First-principles data

| Formula | Space group | Method | Result |
|---|---|---|---|
| orthorhombic CaAu₂ | Imma | r2SCAN | ⟨V_Bader⟩(Ca) 13.9 Å3; ⟨V_Bader⟩(Au) 26.6 Å3 |
| rhombohedral Ba₄Ru₃OsO₁₂ | R3̄m | HSE06 | computed lowest direct bandgap 1.35 eV |
| monoclinic La₃Pd₃Si | C2/m | r2SCAN | Si 3p orbital occupancy per atom 2.9; silicon 3p band centre (filled states only, Fermi level at zero) -2.79 eV |
| tetragonal Pd₅In₂Sb | I4/mmm | r2SCAN | imaginary part of the interband dielectric function at 3 eV 9.0; imaginary part of the interband dielectric function at 5 eV 7.2 |
| orthorhombic CH₆N₂O₃ | Pbcn | r2SCAN+rVV10 | computed lowest direct bandgap 5.36 eV |
| tetragonal RbAgO | I4/mmm | r2SCAN | zz component of the Rb electric-field-gradient tensor in its principal axis system -5.91 ×10²¹ V/m²; Rb-site field-gradient asymmetry parameter 1; Rb quadrupolar coupling magnitude 19.1 MHz; highest NQR transition frequency for Rb 11.0 MHz; zz component of the Ag electric-field-gradient tensor in its principal axis system -22.6 ×10²¹ V/m²; Ag-site field-gradient asymmetry parameter 0.14 |
| monoclinic Rb₂KF₆ | Pm | r2SCAN shifted to the HSE06 gap | computed offset of the absorption onset above the band gap 0.04 eV; photon energy at which the direct absorption coefficient reaches 10 μm⁻¹ 4.01 eV; α_dir(589 nm) 0.00 per μm; ideal solar conversion efficiency of a 0.5 micron thick PV cell without phonon-assisted absorption 0.0 % |
| cubic TiCuAuIn | F4̄3m | r2SCAN | average Bader charge of Ti 1.41 e; average Bader charge of Cu -0.45 e; average Bader charge of Au -1.33 e; average Bader charge of In 0.37 e |
| RaMn(CO3)F2 | P63/m | r2SCAN+U | electron density-of-states effective mass 0.50 m₀; conduction band effective density of states Nc at 300 K 8.9e+18 per cm³; gap to the next-higher conduction band in the same spin channel 0.15 eV; hole effective mass 43 m₀; effective hole mass for density of states calculations 24 m₀; effective density of states in the valence band at 300 K 2.9e+21 per cm³ |
| orthorhombic Na₂PuCuSb₂ | Pmc2₁ | r2SCAN+rVV10 | volume per atom 25 A^3/atom |
| Gd2UN4 | Pbam | HSE06 | computed lowest direct bandgap 2.78 eV; computed Eg^SOC 2.18 eV |
| rhombohedral AcPtH₂ | R3̄m | r2SCAN | L* (CIELAB colour) 61; a* 20; b* coordinate in CIELAB colour space 34; CIELAB chroma C* 40 |
| orthorhombic ScPd₆Zn₅ | Cmmm | r2SCAN | 44 component of the elastic stiffness tensor in Voigt notation 77.0 GPa; 55 component of the elastic stiffness tensor in Voigt notation 69.0 GPa; 66 component of the elastic stiffness tensor in Voigt notation 77.6 GPa |
| monoclinic Y₃AgGa₃ | C2/m | r2SCAN | orbital-resolved DOS at EF for Y 4d (eV⁻¹ per Y atom) 0.75; orbital-resolved DOS at EF for Ag 4d (eV⁻¹ per Ag atom) 0.071; orbital-resolved DOS at EF for Ga 4s (eV⁻¹ per Ga atom) 0.016; orbital-resolved DOS at EF for Ga 4p (eV⁻¹ per Ga atom) 0.30 |
| orthorhombic Np(PO₄)F₂ | Pmmn | r2SCAN+rVV10 | in-plane mh* 3.3 m₀; effective hole mass for density of states calculations 3.4 m₀; effective density of states in the valence band at 300 K 1.6e+20 per cm³; valence-band separation Ev1 − Ev2 within the VBM spin channel 0.13 eV; separation of the valence-band edges of the two spin channels 1.39 eV |
| tetragonal HfRhPtGa | I4̄m2 | r2SCAN | ⟨V_Bader⟩(Hf) 12.0 Å3; ⟨V_Bader⟩(Rh) 17.5 Å3; ⟨V_Bader⟩(Pt) 20.2 Å3; ⟨V_Bader⟩(Ga) 13.0 Å3 |
| Sr2GaTaO6 | Fm-3m | r2SCAN | conduction-band effective mass 1.50 m₀ |
| cubic TiRhIrZn | F4̄3m | r2SCAN | imaginary part of the interband dielectric function at 3 eV 23; imaginary part of the interband dielectric function at 5 eV 9.7 |
| tetragonal Sr₃SbSe₄ | I4/mmm | r2SCAN+rVV10 | Fermi-level DOS including spin-orbit effects 0.11 per eV per atom |
| Y2ScPtAu2In3 | Amm2 | r2SCAN | Y 4d orbital occupancy per atom 2.1; yttrium 4d band centre (filled states only, Fermi level at zero) -2.48 eV; Sc 3d orbital occupancy per atom 1.7; scandium 3d band centre (filled states only, Fermi level at zero) -1.93 eV; Pt 5d orbital occupancy per atom 9.0; platinum 5d band centre (filled states only, Fermi level at zero) -3.48 eV |
| NaGeVSe3 | P21/m | r2SCAN+rVV10 | magnetic moment 0.3 μB/atom |
| orthorhombic Hf₂Rh₅P | Pbam | r2SCAN | average Bader charge of Hf 1.78 e; average Bader charge of Rh -0.66 e; average Bader charge of P -0.28 e |
| Na2MnTi2Se6 | C2/m | r2SCAN | computed lowest direct bandgap 0.33 eV |
| hexagonal YPd₂Ag₃ | P6/mmm | r2SCAN | volume per atom 19 A^3/atom |